Calculated properties

Within PBEsol, TiO<sub>2</sub> (titanium(IV) oxide) (P6<sub>3</sub>/mmc) is found to have a median ħω of optical transitions of 6.013 eV.